Simulation summary

At the scalar-relativistic r2SCAN level, an isolated pair of neutral F and As atoms (lowest electronic state found, spin-unrestricted) shows a N↑ − N↓ at 0.45 Å separation of 2, a N↑ − N↓ at 0.5 Å separation of 2, a N↑ − N↓ at 0.6 Å separation of 0.00, a N↑ − N↓ at 0.7 Å separation of 2, a N↑ − N↓ at 0.8 Å separation of 2 and a N↑ − N↓ at 0.9 Å separation of 2. At the r2SCAN+rVV10//rev-vdW-DF2 level, the reaction Al(C2H5)2* + RuF5* → Al(C2H5)2F* + RuF4* on the Al-terminated RuAl(100) surface (remark: this method puts whole depositions too far uphill) shows a ΔE of reaction with adsorbates at infinite separation of -2.80 eV. According to RPBE + transition-state theory with r2SCAN vibrations, silicon-on-zirconium-site plus zirconium monovacancy pair in orthorhombic zirconium monosilicide (ZrSi) (Cmcm) (remark: the same calculation in r2SCAN missed its lab check on diffusion in compounds; a lower path may exist) has a log10 of the defect diffusion coefficient along the b axis in cm²/s at 300 °C of -28.5. At the rev-vdW-DF2 level, TMGa adsorbed on the clean Mo(110) surface (associative (non-dissociative) adsorption at 0.89 nm⁻²) (remark: at best metastable, as a reacted form is lower in r2SCAN+rVV10) shows a shortest adsorbate–surface Ga–Mo distance of 2.71 Å. At the PBEsol on r2SCAN geometries level, an isolated Al atom dissolved in a-SiO2 (OH:Si = 1:6) (net charge +3, Fermi energy at midgap, cell average over ground-state sites) (remark: not checked against measurements; the glass is a bond-switching model; the glass settled further in some cells) shows a formation energy with μ_Al = E(bulk Al) of 3.12 eV and a solution energy relative to a free Al atom of -0.69 eV. According to r2SCAN+rVV10, trihydrido(trimethylamine)aluminium adsorbed on methylated a-SiO2 slab modeling SiOCH, bearing 2.8 Si-CH3 groups and 1.4 OH groups per nm² (1.45 nm² supercell) (remark: not checked against measurements; one patch of a glass that a learned potential made; the slab may have a lower form) has a molecular ΔE_ads (negative for binding) of -0.78 eV. According to transition-state theory on CCSD(T)//PBE0-D3(BJ), the gas-phase reaction Si(OEt)4 → Si(OH)(OEt)3 + C2H4 (remark: not checked against measurements) has a log10[k∞(200 °C)/s⁻¹] of -15.4, a log10[k∞(300 °C)/s⁻¹] of -10.2 and a log10[k∞(400 °C)/s⁻¹] of -6.5. According to scalar-relativistic r2SCAN, an isolated pair of neutral Sc and Tl atoms (lowest electronic state found, spin-unrestricted) has a N↑ − N↓ at 1.3 Å separation of 4, a N↑ − N↓ at 1.4 Å separation of 4, a N↑ − N↓ at 1.5 Å separation of 4, a N↑ − N↓ at 1.6 Å separation of 4, a N↑ − N↓ at 1.8 Å separation of 2 and a N↑ − N↓ at 2 Å separation of 2. At the DFT-r2SCAN level, an O atom (bonded to 2 Ga and 2 Zn; 3.96 Å from the defect) at interstitial H (charge -1; as a hydroxyl; nearest metals Ga at 2.5 Å, Ga at 2.5 Å, Zn at 2.5 Å, Zn at 2.6 Å and Zn at 2.8 Å) in a-GaZnO (Ga:Zn = 1:1) (remark: such values missed their lab check; a learned potential made the glass; metals trap two of the electrons, and in HSE06 such forms are almost never as stable as charge +1) shows a C_Q(¹⁷O) of 2.20 MHz and an electric-field-gradient (EFG) asymmetry η of 0.54. At the DFT-HSE06 level, a vacancy of O in HfO2 (Pca21) (on the O site with 4 Hf neighbours at a mean 2.18 Å, net spin 0 μB at charge 0 and 1 μB at charge -1) shows a configuration-coordinate difference ΔQ between the q = 0 and q = -1 equilibrium geometries of 2.61 amu^½ Å and a peak atomic displacement for the 0/-1 charge-state pair of 0.15 Å. According to r2SCAN with semicore states, an In atom (bonded to 5 O at 2.04 to 2.23 Å) in a-In–Ga–Zn–O with cation ratio In:Ga:Zn = 4:2:3 (sample 2, generated by quenching, no defect introduced) (remark: such values missed their lab check, which had only other elements; a learned potential made the glass) has a C_Q(¹¹⁵In) of 171 MHz. At the r2SCAN ΔSCF on r2SCAN+rVV10 geometries level, an S atom (in CH3S; bonded to C, and to 3 W of the surface) of reacted MeSH (split into CH3S (on W) and H (on W)) on bare W(110) (coverage 0.88 per nm²) (remark: its lab check passed, but had no case like this; other products may be lower) shows a S 2p3/2 binding energy (referenced to the Fermi level, calibrated to one measured line) of 163.04 eV. According to vdW-DF2, F2 adsorbed on clean cubic TaN(100) (distorted) (coverage 0.65 per nm², reacted: split into 2 × F (on Ta), 1 F-F bond opened) (remark: the same calculation in r2SCAN+rVV10 missed its lab check; the clean slab has a lower form in this method; the thin slab distorts; the surface is metastable, as it has a lower form) has a ΔE_ads, reactive, from the gas phase (exothermic < 0) of -9.69 eV. At the PBEsol ΔSCF on r2SCAN+rVV10 geometries level, a surface Ru atom (bonded to O and 9 Ru, and to C of the adsorbate; 1.0 Å below the adsorbate-free surface's top heavy atom) beside intact adsorbed AlMe3 on Ru(0001) slab with an ordered (2×2) overlayer of O adatoms in threefold hcp positions (¼ monolayer) (at a coverage of 0.99/nm²) (remark: its lab check passed, but had no case like this; partly dissociated, with a bond stretched by over 18%; at best metastable, as a reacted form is lower) shows a Ru 3d5/2 binding energy (referenced to the Fermi level, calibrated to one measured line) of 280.07 eV and a XPS chemical shift of Ru 3d5/2 from the substrate component of 0.07 eV. At the DFT-r2SCAN level, an O atom (bonded to 3 Ga; 3.01 Å from the defect) at interstitial H (charge +1; as a hydroxyl; nearest metals Zn at 2.5 Å, Zn at 2.5 Å, Zn at 2.5 Å, Zn at 2.9 Å and Ga at 2.9 Å) in a-GaZnO (Ga:Zn = 1:2) (remark: such values missed their lab check; a learned potential made the glass) shows a C_Q(¹⁷O) of 4.62 MHz and an electric-field-gradient (EFG) asymmetry η of 0.53. At the optB88-vdW on rev-vdW-DF2 geometries level, an ordered monolayer of the phosphonic acid C12H24F3O3P (R-PO(OH)2 → RPO3H* + ½ H2, R = 12,12,12-trifluorododecyl) on bare Cu(111) (3.04 molecules per nm², 1 per cell) (remark: not checked against measurements) shows a SAM formation energy per molecule vs the unfunctionalized surface and gas-phase precursor (negative if exothermic) of -2.74 eV. According to LAK + Boltzmann transport with a constant mean free path, rhombohedral Ca3Ag2Al7 (R-3m) (r2SCAN-relaxed structure) (remark: the same calculation in r2SCAN missed its lab check; the mean Hall coefficient's sign depends on the scattering that is assumed) has an effective carrier density derived from the magnitude of the averaged Hall coefficient at 295 K of 9.71 ×10²² cm⁻³ and a Hall mobility per nm of mean free path at 295 K of 0.398 cm²/(V s). At the r2SCAN+rVV10 level, GeH4 on TiN(111) covered by a full layer of O at the positions the next N atoms would take (associative (non-dissociative) adsorption at 1.08 nm⁻²) (remark: an idealized termination) shows a shortest nonbonded Ge···O distance between adsorbate Ge and surface O of 3.14 Å and a largest adsorption-induced change in Ge-H bond length of 0.003 Å. According to DFT-r2SCAN, β-phase Ga2O3 (C2/m) doped on Ga sites to Mo/(Mo + Ga) = 2.5 at.% (9.5×10²⁰ Mo atoms/cm³) (ordered array of neutral impurities, 6 nearest-neighbor O, pure host's r2SCAN lattice, spin-orbit coupling neglected) (remark: not checked against measurements) has a doping-induced valence band edge shift (aligned at the host cores) of -0.019 eV, a spectral weight retained by the valence band edge of 99 %, a Mo contribution to the valence band maximum of 0.1 %, an energy of the minority-spin valence band edge relative to the majority-spin edge of 0.013 eV, a CBM shift upon doping, with host-core alignment of 0.082 eV and a spectral weight retained by the conduction band edge of 96 %. At the PBEsol (partly with r2SCAN force constants) + T-matrix and Boltzmann transport level, aluminum-site vanadium in aluminum nitride (AlN) (neutral defect with 2 unpaired electrons, concentration 1 × 10²⁰ cm⁻³, directionally averaged) (remark: the same calculation in r2SCAN missed its lab check; leaves out scattering by the defect's spin or reorientation) shows a lattice thermal conductivity reduction at 300 K of 46 % and an additional thermal resistivity at 300 K of 2.7 m K/kW. According to LAK on r2SCAN geometries, an In atom (bonded to 5 O; 2.61 Å from the defect) at interstitial H (charge +1; as a hydroxyl; nearest metals Zn at 2.2 Å, Ga at 2.3 Å, In at 2.4 Å, In at 2.6 Å and Zn at 2.7 Å) in InGaZnO4 in the amorphous phase (remark: such values missed their lab check, which had only other elements; a learned potential made the glass) has a C_Q(¹¹⁵In) of 170 MHz. According to transition-state theory on optB88-vdW//r2SCAN+rVV10 (no better than guessing on published processes), the initial uptake of bis(tert-butylimido)bis(dimethylamido)molybdenum after the inhibitor pyridine (100 Pa; a layer with a one-molecule gap in each cell wherever it stays) on bare TiN(100) versus amorphous Al2O3 with 7.2 OH per nm² (partial pressure of the precursor: 10 Pa) (remark: r2SCAN+rVV10 missed its lab check on sticking probabilities; first steps on ideal surfaces, not a film's selectivity; one patch of a glass that a learned potential made; the limits are for a further step that takes 1 s or no time; the slab has a lower form; this approach missed its lab check on selectivity; uptake on TiN(100) is rough) has a lower bound of log10 of the TiN(100)-to-Al2O3 uptake-rate ratio at 150 °C of -25.8, a lower bound of log10 of the TiN(100)-to-Al2O3 uptake-rate ratio at 250 °C of -25.3, a lower bound of log10 of the TiN(100)-to-Al2O3 uptake-rate ratio at 350 °C of -24.7, a log10 of the TiN(100)/Al2O3 uptake rate ratio, upper limit, at 150 °C of -15.7, a log10 of the TiN(100)/Al2O3 uptake rate ratio, upper limit, at 250 °C of -14.9 and a log10 of the TiN(100)/Al2O3 uptake rate ratio, upper limit, at 350 °C of -14.1. According to RPBE on rescaled rev-vdW-DF2 geometries, Co substituting for one Ta atom in the first layer of the Ta(110) surface (remark: the same calculation in rev-vdW-DF2 missed its lab check on pure metals; a lower magnetic state may have been missed; reference state: a lower magnetic state may have been missed) has a seg. energy (ref. like site at depth 4.6 Å, negative favors this site) of -0.26 eV. At the r2SCAN+rVV10 level, the reaction N(surface) + 3 HCl(g) → 3 Cl(surface) + NH3(g) on initially bare GaN(10-10), after replacing 4.1 N per nm² by 3 Cl each (0.99 nm² surface cell) (remark: not checked against measurements; a rebuilt layer, which a real surface needn't reach) shows a mean reaction energy between zero coverage and this coverage of -3.72 eV and an average reaction energy from 3.0 per nm² to this coverage of -3.24 eV.